r2SCAN gives Ta5Zn in Cmmm a permittivity at 633 nm (ε1) of -2.8 and a permittivity at 633 nm (ε2) of 28. HSE06 gives double perovskite Sr₂CaOsO₆ a calculated band gap of 1.4 eV.